DFT results

When tris(dimethylamino)silane adsorbed on a full inhibitor layer of aniline (bound by aniline → C6H6N* + ½ H2; 2.7 per nm²), less one molecule per cell, on bare W(110) (1.48 nm² cell) is calculated with r2SCAN+rVV10 (remark: not checked against measurements), the molecular adsorption energy, E(surface + molecule) − E(surface) − E(molecule) is -1.11 eV.
When the reaction C4H11O3Si* + H2O → Si(nBu)(OH)3 + OH* at a full inhibitor layer of butyltrihydroxysilane (bound by Si(nBu)(OH)3 → SiC4H11O3* + ½ H2; 5.1 per nm²) on bare Ru(0001) slab (1.57 nm² of surface per supercell) is calculated with r2SCAN+rVV10, the lower bound on the imaginary frequency of the transition state is 748 cm^-1 and the zero-point energy difference between the transition state and the separated reactants is -0.03 eV.
When the reaction [C6H6N]* + LaCp3 → C5H5* + [C6H6N]La(C5H5)2 (LaCp3 = tris(cyclopentadienyl)lanthanum) at a full inhibitor layer of aniline (bound by aniline → C6H6N* + ½ H2; 4.5 per nm²) on bare (100) face of TiN (cell footprint 1.78 nm², gas pressure set to 10 Pa) is calculated with transition-state theory on optB88-vdW//r2SCAN+rVV10 (remark: not checked against measurements; an inhibitor lifts off the surface, over an unknown barrier; from a constrained structure, not a true saddle; its electronic state is in doubt; the final products' energy is unknown; with estimated vibrations), the log10 of the site-normalized net reaction rate in s⁻¹ at 150 °C, with competing channels neglected is -25.2, the log10 of the site-normalized net reaction rate in s⁻¹ at 250 °C, with competing channels neglected is -20.6 and the log10 of the site-normalized net reaction rate in s⁻¹ at 350 °C, with competing channels neglected is -17.4.
We ran transition-state theory on ωB97M-V//r2SCAN+rVV10 on the reaction [C6H5N]H* + Y(MeCp)3 → [C6H5N]Y(MeCp)2* + MeCpH (Y(MeCp)3 = tris(methylcyclopentadienyl)yttrium) at a full inhibitor layer of aniline (bound by aniline + OH* → C6H6N* + H2O; 4.2 per nm²), less one molecule per cell, on amorphous HfO2 with 6.7 OH per 100 Å² of surface (cell footprint 1.19 nm², gas pressure set to 10 Pa) (remark: not checked against measurements; an unconfirmed saddle; one patch of a glass that a learned potential made; with estimated vibrations) and found that its Arrhenius activation energy of the surface reaction starting from the adsorbed state at 250 °C is 2.32 eV, its log10 of the surface reaction rate constant relative to the adsorbed state, k in s⁻¹, T = 250 °C is -11.2, its log kb (base 10, backward reaction, s⁻¹) at 250 °C is 2.1 and its log10 of the reaction probability per impingement at T = 250 °C is -19.3.
We ran optB88-vdW//r2SCAN+rVV10 on the reaction [C2H3O2]* + MoO2Cl2 → Cl* + [C2H3O2]MoO2Cl* at a full inhibitor layer of acetic acid (bound by AcOH + OH* → C2H3O2* + H2O; 4.1 per nm²), less one molecule per cell, on amorphous MoO3 with 4.1 OH per nm² (a model of molybdenum's native oxide) (1.46 nm² cell) (remark: not checked against measurements; a structure isn't fully relaxed; one patch of a glass that a learned potential made; the reference layer relaxed to a lower form) and found that its E(adsorbed products) − E(separated reactants) is -0.80 eV.
When bis(1-dimethylamino-2-propoxo)nickel adsorbed on a full inhibitor layer of (dimethylamino)trimethylsilane (bound by SiMe3(NMe2) + H* → SiC3H9* + C2H7N; 2.8 per nm²), less one molecule per cell, on amorphous SiO2 with 4.1 OH per nm² (1.45 nm² cell) is calculated with optB88-vdW//r2SCAN+rVV10 (remark: not checked against measurements; one patch of a glass that a learned potential made; the slab has a lower form), the molecular adsorption energy, E(surface + molecule) − E(surface) − E(molecule) is -1.22 eV.
We ran transition-state theory on r2SCAN+rVV10 on the reaction Ru(tmm)(CO)3 → Ru(tmm)(CO)3* (between the inhibitors; Ru(tmm)(CO)3 = tricarbonyl(trimethylenemethane)ruthenium) at a full inhibitor layer of bis(dimethylamino)dimethylsilane (bound by SiMe2(NMe2)2 → SiC6H17N2* + ½ H2; 2.0 per nm²) on bare Mo(110) slab (cell footprint 1.54 nm², gas pressure set to 10 Pa) (remark: not checked against measurements; from a constrained structure, not a true saddle; the inhibitors move aside, over an unknown barrier; the top may be a constrained point on the way into the layer; with estimated vibrations) and found that its log10 of the surface reaction rate constant relative to the adsorbed state, k in s⁻¹, T = 250 °C is 10.2.
We ran transition-state theory on rev-vdW-DF2//r2SCAN+rVV10 on bis(ethylcyclopentadienyl)ruthenium adsorbed on a full inhibitor layer of 1,2,4-triazole (bound by triazole → C2H2N3* + ½ H2; 5.4 per nm²) on bare Cu(111) (1.48 nm² cell, gas at 10 Pa) (remark: not checked against measurements; with estimated vibrations) and found that its log10 of the equilibrium fractional coverage of the molecular (non-dissociated) precursor state at 250 °C, ignoring its reactions is -7.7.
We ran transition-state theory on optB88-vdW//r2SCAN+rVV10 on the reaction MoCl5 → MoCl4* + Cl* at a full inhibitor layer of aniline (bound by aniline → aniline*; 1.3 per nm²) on bare Ir(111) slab (cell footprint 1.59 nm², gas pressure set to 10 Pa) (remark: not checked against measurements; with estimated vibrations) and found that its log10 of the surface reaction rate constant relative to the adsorbed state, k in s⁻¹, T = 400 °C is 9.8.
We ran rev-vdW-DF2//r2SCAN+rVV10 on MoO2Cl2 adsorbed on a full inhibitor layer of butanal (bound by butanal → C4H7O* + ½ H2; 5.4 per nm²) on bare Pt(111) (1.67 nm² cell) (remark: not checked against measurements; the reference layer relaxed to a lower form) and found that its molecular adsorption energy, E(surface + molecule) − E(surface) − E(molecule) is -0.34 eV.
When the reaction Hf(NMe2)4 → Hf(NMe2)3* + NMe2* (Hf(NMe2)4 = tetrakis(dimethylamido)hafnium) at a full inhibitor layer of butylphosphonic acid (bound by BuPO3H2 → PC4H10O3* + ½ H2; 5.4 per nm²), less one molecule per cell, on bare Co(0001) slab (cell footprint 1.47 nm², gas pressure set to 10 Pa) is calculated with transition-state theory on rev-vdW-DF2//r2SCAN+rVV10 (remark: not checked against measurements; a structure isn't fully relaxed; from a constrained structure, not a true saddle; the final products' energy is unknown; the inhibitors move aside, over an unknown barrier; with estimated vibrations), the log10 of the site-normalized net reaction rate in s⁻¹ at 150 °C, with competing channels neglected is -67.0, the log10 of the site-normalized net reaction rate in s⁻¹ at 250 °C, with competing channels neglected is -55.2 and the log10 of the site-normalized net reaction rate in s⁻¹ at 350 °C, with competing channels neglected is -47.2.
We ran transition-state theory on r2SCAN+rVV10 (no better than guessing on published processes) on the initial uptake of methoxo(methyl)bis(methylcyclopentadienyl)hafnium with no inhibitor on Ru(0001) covered by a full monolayer of H in fcc hollows, compared with amorphous SiO2 at 4.1 OH nm⁻² (precursor supplied at 10 Pa) (remark: this method missed its lab check on sticking probabilities; first steps on ideal surfaces, not a film's selectivity; one patch of a glass that a learned potential made; the limits are for a further step that takes 1 s or no time; the reference surface relaxed to a lower form; the slab has a lower form; this approach missed its lab check on selectivity; uptake on H-covered Ru may be too high) and found that its lower limit of log10 of the uptake rate on H-precovered Ru divided by that on SiO2 at 150 °C is -13.9, its lower limit of log10 of the uptake rate on H-precovered Ru divided by that on SiO2 at 250 °C is -11.6, its lower limit of log10 of the uptake rate on H-precovered Ru divided by that on SiO2 at 350 °C is -9.5, its upper limit of the decadic logarithm of the H-covered Ru/SiO2 uptake rate ratio at 150 °C is -5.8, its upper limit of the decadic logarithm of the H-covered Ru/SiO2 uptake rate ratio at 250 °C is -5.0 and its upper limit of the decadic logarithm of the H-covered Ru/SiO2 uptake rate ratio at 350 °C is -4.0.
When the reaction RuCpEt(CO)2 → C9H9O2Ru* + H* (by C-H scission; RuCpEt(CO)2 = dicarbonyl(cyclopentadienyl)(ethyl)ruthenium) on model ruthenium native oxide, disordered RuO2 on Ru(0001), OH density 3.8 per nm² (1.57 nm² of surface per supercell) is calculated with r2SCAN+rVV10 (remark: this method missed its lab check on barriers; one patch of a glass that a learned potential made), the reaction barrier from the adsorbed state is 0.84 eV and the apparent barrier (transition state vs. separated reactants) is -0.29 eV.
We ran rev-vdW-DF2//r2SCAN+rVV10 on tricarbonyl(trimethylenemethane)ruthenium adsorbed on a full inhibitor layer of (dimethylamino)trimethylsilane (bound by SiMe3(NMe2) + H* → SiC3H9* + C2H7N; 3.3 per nm²) on Si0.5Ge0.5(100) with OH on the Si end and H on the Ge end of each dimer, placed on alternate sides of the row (1.22 nm² of surface per supercell) (remark: not checked against measurements; one random arrangement of the alloy) and found that its molecular adsorption energy, E(surface + molecule) − E(surface) − E(molecule) is -0.41 eV.
When the reaction Hf(NMe2)4 → C8H23HfN4* + H* (by C-H scission, on the surface's metal atoms; Hf(NMe2)4 = tetrakis(dimethylamido)hafnium) at a full inhibitor layer of bis(dimethylamino)dimethylsilane (bound by SiMe2(NMe2)2 → SiC4H12N* + C2H6N*; 1.3 per nm²), less one molecule per cell, on bare cubic TaN(100), distorted (1.54 nm² of surface per supercell) is calculated with r2SCAN+rVV10 (remark: the ideal slab's distortion is peculiar to this cell), the atoms-in-molecules (AIM) charge of the reacting C atom at the transition state is 0.10 e and the atoms-in-molecules (AIM) charge of the reacting H atom at the transition state is -0.22 e.
We ran transition-state theory on rev-vdW-DF2//r2SCAN+rVV10 on the reaction Ru(EtCp)* + H2 → RuH(EtCp)* + H* (with that H on an atom that held the fragment) on amorphous WO3 with 4.1 OH per nm² (a model of tungsten's native oxide), carrying the product of O-H* + Ru(EtCp)(NC4H4) → O-Ru(EtCp)* + pyrrole (cell footprint 1.46 nm², gas pressure set to 10 Pa) (remark: not checked against measurements; includes a rearrangement of the surface; one patch of a glass that a learned potential made; the product can fall back, so it assumes a further step that takes 1 s; the reference surface relaxed to a lower form) and found that its log10 of the site-normalized net reaction rate in s⁻¹ at 150 °C, with competing channels neglected is -17.0, its log10 of the site-normalized net reaction rate in s⁻¹ at 250 °C, with competing channels neglected is -15.7, its log10 of the site-normalized net reaction rate in s⁻¹ at 350 °C, with competing channels neglected is -14.9 and its log10 of the site-normalized net reaction rate in s⁻¹ at 450 °C, with competing channels neglected is -14.2.
When the reaction O-H* + MoCl5 → O-MoCl4* + HCl on hydroxylated wurtzite ZnO(0001), with 5.6 bridging OH per nm² (1.08 nm² cell, gas at 10 Pa) is calculated with transition-state theory on rev-vdW-DF2//r2SCAN+rVV10 (remark: this method missed its lab check on sticking probabilities; a higher saddle may lie on the way; includes a rearrangement of the surface; the polar slab has an unscreened field; the saddle may be that of another motion; with estimated vibrations), the log10 of the site-normalized net reaction rate in s⁻¹ at 150 °C, with competing channels neglected is -5.1, the log10 of the site-normalized net reaction rate in s⁻¹ at 250 °C, with competing channels neglected is -1.6, the log10 of the site-normalized net reaction rate in s⁻¹ at 350 °C, with competing channels neglected is 0.8 and the log10 of the site-normalized net reaction rate in s⁻¹ at 450 °C, with competing channels neglected is 2.5.
When the reaction [C2H5O]* + Ru(tmm)(CO)3 → [C2H5O]Ru(tmm)(CO)2* + CO (Ru(tmm)(CO)3 = tricarbonyl(trimethylenemethane)ruthenium) at a full inhibitor layer of ethanol (bound by EtOH + OH* → C2H5O* + H2O; 5.7 per nm²), less one molecule per cell, on native cobalt oxide, modelled as wurtzite CoO(0001) with 5.7 bridging OH/nm² (cell footprint 1.40 nm², gas pressure set to 10 Pa) is calculated with transition-state theory on HSE06-D3(BJ)//r2SCAN+rVV10 (remark: not checked against measurements; from a constrained structure, not a true saddle; other bonds change too; the final products' energy is unknown; with estimated vibrations), the log10 of the site-normalized net reaction rate in s⁻¹ at 150 °C, with competing channels neglected is -39.9, the log10 of the site-normalized net reaction rate in s⁻¹ at 250 °C, with competing channels neglected is -32.4 and the log10 of the site-normalized net reaction rate in s⁻¹ at 350 °C, with competing channels neglected is -27.3.
When bis(ethylcyclopentadienyl)ruthenium adsorbed on a full inhibitor layer of butanethiol (bound by BuSH + NH2* → C4H9S* + NH3; 3.4 per nm²) on NH2/H-terminated Si(100)-(2×1) (one of each per dimer, all NH2 on the same side of the dimer row) (1.18 nm² of surface per supercell) is calculated with r2SCAN+rVV10, the smallest adsorbate–inhibitor H–H separation is 2.29 angstrom and the Ru height of the precursor above the pristine layer's top heavy atom is 2.6 angstrom.
When the reaction Ru(dmpd)* + H2 → RuH(dmpd)* + H* (with that H on an atom that held the fragment) on β-Si3N4(0001) with 6.0 OH and 6.0 NH per nm², carrying the product of O-H* + Ru(dmpd)2 → O-Ru(dmpd)* + Hdmpd (1.50 nm² cell, gas at 10 Pa) is calculated with transition-state theory on ωB97M-V//r2SCAN+rVV10 (remark: not checked against measurements; the precursor's own reaction is doubtful; the slab has a lower form), the log10 of the surface reaction rate constant relative to the adsorbed state, k in s⁻¹, T = 250 °C is 6.8.
We ran transition-state theory on rev-vdW-DF2//r2SCAN+rVV10 on TiCl4 adsorbed on a full inhibitor layer of (dimethylamino)trimethylsilane (bound by SiMe3(NMe2) + H* → SiC3H9* + C2H7N; 3.4 per nm²) on amorphous TiO2 with 4.1 OH per nm² (1.46 nm² cell) (remark: not checked against measurements; one patch of a glass that a learned potential made; with estimated vibrations) and found that its molecular desorption activation energy from the local Arrhenius slope at 250 °C is 0.64 eV, its log10 of the rate coefficient for molecular desorption in s⁻¹ at 150 °C is 10.7 and its log10 of the rate coefficient for molecular desorption in s⁻¹ at 250 °C is 12.2.
We ran r2SCAN+rVV10 on the reaction Ge-H* + MoO2Cl2 → Ge-MoO2Cl* + HCl on Ge(100)-(2×1):H with one H per dimer atom (1.28 nm² of surface per supercell) (remark: this method missed its lab check on barriers) and found that its reaction barrier from the adsorbed state is 1.11 eV and its apparent barrier (transition state vs. separated reactants) is 0.64 eV.